Crystal	Symmetry	Case	Method	Remark	Result
SiC	F-43m, no. 216	S on C's site at the Si core of the Lomer edge dislocation, Burgers vector 1/2⟨110⟩, line along ⟨110⟩, glide plane (001), core structure: 5/7 ring, one defect per 12.3 Å of line	r²SCAN	the crystal between the cell's cores is strongly sheared	nearest-neighbour distance of S in the bulk, charge state +2 2.18 Å; Löwdin atomic charge on S in the bulk (q = +2) 0.02 e
ZnS	F-43m, no. 216	S on Zn's site at the Zn core of the 30° Shockley partial, Burgers vector 1/6⟨112⟩, line along ⟨110⟩, glide plane (111), core structure: glide set, unreconstructed, one defect per 15.2 Å of line	r²SCAN	-	shortest interatomic distance to S at the core in charge state -2 2.08 Å; Loewdin partial charge of the sulfur atom at the dislocation core, for overall defect charge -2 -0.50 e; core-centre distance of the minimum-energy site, charge -2 1.1 Å; excess Voronoi cell volume in the defect-free core at its preferred segregation site (charge state -2) 14.1 %